Computed values

t-KNbO₃(001) (space group P4mm) between Co-terminated CoAl(001) electrodes in short circuit, 16 cation planes thick, ending in NbO2 below and KO above, CsCl-type CoAl strained to fit the film, abrupt single-domain model, polarized toward the top interface, reached by spontaneous reversal from the opposite polarity, at the interface that the polarization points away from
functional: r2SCAN+rVV10
remark: not checked against measurements
areal density of contacts from the film's Nb to the electrode's Al: 6.3 per nm²
shortest length of contacts from the film's Nb to the electrode's Al: 3.26 Å
mean length of contacts from the film's Nb to the electrode's Al: 3.26 Å